Simulation summary

otherwise H-covered Si(001)-2×1, reaction SiH3CH3(g) → SiH2CH3* + H* (dissociative adsorption) at neighbouring atoms of two dimers in one row (bare Si and bare Si), 2.36 nm² cell by transition-state theory on RPBE//r2SCAN+rVV10 (remark: r2SCAN+rVV10 missed its lab check on barriers) → decadic logarithm of the rate per available site in 1/s, from the gas phase over the barrier, at 1 Torr and 400 °C 0.8, decadic logarithm of the rate per available site in 1/s, from the gas phase over the barrier, at 1 Torr and 600 °C 1.2, decadic logarithm of the rate per available site in 1/s, from the gas phase over the barrier, at 1 Torr and 800 °C 1.4, decadic logarithm of the rate per available site in 1/s, from the gas phase over the barrier, at 1 Torr and 1000 °C 1.6